Computed values

| formula | system | functional | remark | energy of the heaped or upright form less the flat-lying form [eV] |
|---|---|---|---|---|
| 6-atom Ru cluster on TiN(111) capped by 1 ML O occupying the N sites of the following layer | unreacted with the surface | RPBE | the same calculation in r2SCAN+rVV10 missed its lab check; an idealized termination | -2.99 |